Simulation summary

Q: What does LAK on r2SCAN geometries give for an O atom (bonded to 2 In, 1 Ga and 1 Zn; 3.94 Å from the defect) at an O vacancy holding two H (charge +2; as one H on metal and a hydroxyl; the missing O was bonded to 2 In and 1 Zn; nearest metals In at 2.1 Å, In at 2.1 Å, Zn at 2.6 Å, Zn at 3.6 Å and Zn at 3.6 Å) in low-density amorphous InGaZnO4 (5.53 g/cm³) (remark: such values missed their lab check; a learned potential made the glass; the sign means little, as η is near 1)?
A: The quadrupole coupling C_Q of ¹⁷O is -2.32 MHz.

Q: What does LAK on r2SCAN geometries give for monoclinic β-Ga2O3 (C2/m) with 2.78% of the O atoms replaced by S (1.6×10²¹ cm⁻³) (periodic array of neutral dopants, site beside 3 Ga (1 of them tetrahedral), at the undoped r2SCAN lattice, no spin-orbit coupling) (remark: not checked against measurements)?
A: The number of free carriers per dopant in the host's bands is 0.00.

Task: estimate the scalar-relativistic LDA result for the isolated neutral Sn–Sn diatomic system (lowest electronic state found, relative to the separate atoms) (remark: not checked against measurements).
Answer: interaction energy (1.4 Å apart) 45.67 eV, interaction energy (1.5 Å apart) 28.95 eV, interaction energy (1.6 Å apart) 18.02 eV, interaction energy (1.8 Å apart) 5.945 eV, interaction energy (2 Å apart) 0.610 eV and interaction energy (2.2 Å apart) -1.682 eV

Q: What does ωB97M-V//ωB97X-D3(BJ) give for the gas-phase dissociation GeCl(OEt)⁺ → Ge(OEt)⁺ + Cl (remark: not checked against measurements)?
A: The dissociation energy at 0 K is 1.08 eV.

Task: estimate the HISS result for a calcium substitutional on hafnium in baddeleyite-type hafnium(IV) oxide (net spin 0 μB at charge 0 and 1 μB at charge -1, in a metastable form at charge -1) (remark: one charge is never the lowest (negative U); one vibration describes it poorly; from an extrapolated curve; such values missed their lab check).
Answer: Huang Rhys factor (charge 0, from the geometry of charge -1) 41

Task: estimate the HSE06 hybrid DFT result for the tungsten interstitial in diamond cubic elemental silicon (space group Fd-3m) (net spin 1 μB at charge +1 and 0 μB at charge 0) (remark: other motions may carry the capture; such barriers missed their lab check, and real ones can be far lower).
Answer: Marcus capture barrier (electron capture at charge +1) 1.32 eV

Q: What does r2SCAN with HSE06 band edges give for a magnesium substitutional on germanium in zinc-blende Ge0.5Si0.5 (space group F-43m) (in the growth that favours it most, with chemical potentials relative to the elements of -0.53 eV for Mg and 0 eV for Ge) (remark: not checked against measurements)?
A: The formation energy with Fermi level at valence band top (charge 0) is 3.08 eV, the formation energy with Fermi level at valence band top (charge -1) is 3.50 eV, the formation energy with Fermi level at valence band top (charge -2) is 4.26 eV and the formation energy with Fermi level in mid gap is 2.95 eV.

Q: What does CCSD(T)//ωB97X-D3(BJ) give for the gas-phase dissociative ionization e⁻ + SeCl(OEt) → SeCl + OEt⁺ (rearranged) + 2 e⁻ (remark: not checked against measurements)?
A: The thermochemical threshold energy at 0 K is 8.73 eV.

Q: What does ωB97X-D3(BJ) give for the gas-phase reaction HCl + Si(CH3)(OSiH3)3 → CH4 + SiCl(OSiH3)3 (second reactant: a molecular model of a methyl; surface modeled: a low-k organosilicate)?
A: The activation entropy at 298 K and 1 bar (from separated reactants, singlet path) is -160.1 J/(mol K) and the zero-point contribution to the activation enthalpy (from separated reactants, singlet path) is 10.8 kJ/mol.

Task: estimate the r2SCAN with HSE06 band edges result for a gallium substitutional on titanium in rhombohedral barium metatitanate (in the growth that favours it most, with chemical potentials relative to the elements of -3.99 eV for Ga and -8.9 eV for Ti) (remark: not checked against measurements).
Answer: formation energy with Fermi level at valence band top (charge +1) 1.33 eV, formation energy with Fermi level at valence band top (charge -1) 2.18 eV and formation energy with Fermi level in mid gap 0.20 eV

Task: estimate the DD-PBE0 on r2SCAN geometries result for Al interstitial in a-Ta2O5 (Fermi level at mid-gap) (remark: not checked against measurements; a learned potential made the glass).
Answer: most stable charge state 3 e

Q: What does transition-state theory on RPBE//r2SCAN+rVV10 give for the etch step HF(g) → F (on 1 Si) + H (on 1 N), with the surface's N-Si parted (HF splitting its H-F bond, starting over Si and N) on bare β-Si3N4(10-10) slab (1.32 nm² cell) (remark: not checked against measurements)?
A: The log10 of the rate constant of crossing the barrier in s⁻¹ (from the adsorbed state, 25 °C) is 11.5, the log10 of the rate constant of crossing the barrier in s⁻¹ (from the adsorbed state, 250 °C) is 11.9 and the log10 of the rate constant of crossing the barrier in s⁻¹ (from the adsorbed state, 600 °C) is 12.0.

Q: What does r2SCAN meta-GGA give for 12.5% Ce-substituted polar orthorhombic ZrO2 (space group Pca21), clustered dopant configuration (stress-free, Zr28Ce4O64 cell, uniform polarization reversal through the tetragonal structure) (remark: the same calculation in r2SCAN+rVV10 missed its lab check; real films switch at far lower fields)?
A: The intrinsic coercive field from the path's steepest slope (forward) is 6.7 MV/cm and the intrinsic coercive field from the path's steepest slope (backward) is 6.7 MV/cm.

Q: What does HSE06 on r2SCAN+rVV10 geometries give for polar orthorhombic (Pca21) ZrO2 with Sr on 3.12% of the cation sites and compensating vacancies on 1.56% of the O sites ((111) film at 0% biaxial strain, one quasi-random Zr31SrO63 cell, uniform polarization reversal through the tetragonal structure)?
A: The computed band gap (at the transition state) is 5.30 eV.

Task: estimate the DFT (PBEsol) result for randomly placed B atoms on Si sites in TiSi2 (space group Fddd) (11.9 per 100 lattice sites, or 18% of the Si sites).
Answer: density of states at the Fermi level 0.44 states/(eV atom)

Q: What does a collision-limit estimate on ωB97M-V//PBE0-D3(BJ) with Lindemann falloff give for the gas-phase reaction CH3CHNH → CH3CHN + H (remark: not checked against measurements)?
A: The log10 of an upper bound on the rate constant in s⁻¹ (300 °C, in 100 Pa of N2) is -17.4.